Simulation summary

1. Ba2InNbO6 (Fm-3m): r²SCAN lattice vibrational free energy at 50 K 54 meV atom⁻¹, lattice vibrational free energy at 100 K 51 meV atom⁻¹, lattice vibrational free energy at 200 K 38 meV atom⁻¹, lattice vibrational free energy at 298 K 17 meV atom⁻¹, lattice vibrational free energy at 600 K -87 meV atom⁻¹, lattice vibrational free energy at 1000 K -282 meV atom⁻¹
2. cubic ScAlF6 (No. 225): r²SCAN volume per atom 13.9 Å³/atom
3. hexagonal Mg3Ir (No. 194): r²SCAN Δa/a (%) per 1% ΔV/V 0.32, percentage change in lattice constant c for a volume change of 1% 0.37
4. cubic Ba4MnSb3O12 (No. 229): r²SCAN+U density of states at the Fermi level with spin-orbit coupling 0.07 per eV per atom